Calculated properties

β-MoGe2, point defect Zn_Ge, 1/18 substitution / LDA (remark: doubtful: it includes the strain energy of another functional's geometry) / substitution energy: 0.39 eV
UI2O8 [No. 14], point defect P_O (site 2 of 4), 1/32 substitution / SevenNet-l3i5+D3(BJ) (machine-learned potential) / substitution energy: 4.90 eV
HgZn4SSe4 [No. 160], point defect P_Se (site 1 of 4), 1/12 substitution / LDA (remark: doubtful: it includes the strain energy of another functional's geometry) / substitution energy: 1.57 eV
niobium nickel silicide NbNi2Si2 [No. 139], point defect Cu_Ni, 1/10 substitution / TM (remark: doubtful: it includes the strain energy of another functional's geometry) / substitution energy: 0.78 eV